DFT results

the gas-phase ion-pair formation e⁻ + Rh(acac)2 → Rh(acac)⁺ + acac⁻ + e⁻, acac: acetylacetonato | PBE0-D3(BJ)//ωB97X-D3(BJ) (remark: not checked against measurements) | 0 K thermochemical threshold energy: 8.17 eV